Calculated properties

Calculations on KBa4Zn2Al3Bi in Amm2 with r²SCAN yield a mass per unit volume of 4.65 g/cm3, an E$_{hull}$ (compound itself excluded from the hull) of 39 meV/atom, a cohesive energy of 2.71 eV per atom and an electronic density of states at the Fermi level N(E$_F$) of 0.15 per eV per atom.
Experiment gives BaTiO3 (perovskite, P4mm) a density of 6.02 g/cm³. Calculations on BaTiO3 in I4cm with r²SCAN yield a mass per unit volume of 5.96 g/cm3, an E$_{hull}$ (compound itself excluded from the hull) of -39 meV/atom and a cohesive energy of 6.46 eV per atom.